First-principles data

- tetragonal Zn2CdMgTe4 in I-42m, No. 121: DFT-r2SCAN enthalpy of formation -0.68 eV per atom
- NaSn2I4Br in Cmcm: DFT-r2SCAN enthalpy of formation -0.79 eV per atom
- cubic MoV in Pm-3m, No. 221: DFT-r2SCAN enthalpy of formation -0.13 eV per atom
- monoclinic SnBaSeS in P2_1/c, No. 14: r²SCAN+rVV10 enthalpy of formation -1.47 eV per atom
- rhombohedral Zr2KN2Se2 in R-3m, No. 166: DFT-r2SCAN enthalpy of formation -1.55 eV per atom
- hexagonal Ta7Cs4Se14 in P-6, No. 174: DFT-r2SCAN enthalpy of formation -1.14 eV per atom
- rhombohedral NbCrCoNiO6 in R-3, No. 148: r²SCAN+rVV10 enthalpy of formation -2.12 eV per atom
- cubic AlGaAc2O6 in Fm-3m, No. 225: DFT-r2SCAN enthalpy of formation -3.28 eV per atom
- cubic BeCd3Se4 in P-43m, No. 215: r²SCAN+rVV10 enthalpy of formation -0.74 eV per atom
- tetragonal Al7Ir4Ru8Cs2Ge3Si2 in I4/mmm, No. 139: r²SCAN+rVV10 enthalpy of formation -0.62 eV per atom
- Li2VF6 in R-3: r²SCAN+rVV10 enthalpy of formation -3.17 eV per atom
- orthorhombic Pa2Pt2Y2Ce7O24 in Immm, No. 71: DFT-r2SCAN enthalpy of formation -3.43 eV per atom
- tetragonal Au3LuSm2Sb4 in I-42d, No. 122: DFT-r2SCAN enthalpy of formation -0.92 eV per atom
- CsIr2B2 in I4/mmm: DFT-r2SCAN enthalpy of formation -0.30 eV per atom
- trigonal Y3SrSi8CN13 in P3, No. 143: r²SCAN0 enthalpy of formation -1.48 eV per atom
- monoclinic TiCu2O3 in C2/m, No. 12: DFT-r2SCAN enthalpy of formation -1.84 eV per atom